Formula  Space group  Theory  Volume [Å3/atom]
2H-tin(IV) sulfide  -  r²SCAN+D3(BJ)  23
SrPdH4  Immm  LDA  11
YCoBN  P4/nmm  vdW-DF-cx  11
Si5C  P3m1  LDA  16
monoclinic strontium yttrium silver selenide (SrYAgSe3)  C2/m, No. 12  GGA-PBEsol  25
LaNi3Ag2  Cmmm  MACE-MPA-0 (machine-learned potential)  17
monoclinic tin silicide (SnSi2)  C2/m, No. 12  PET-OMat-S (machine-learned potential)  25
tetragonal CrPt5 intermetallic  P4/mmm, No. 123  GGA-PBEsol  14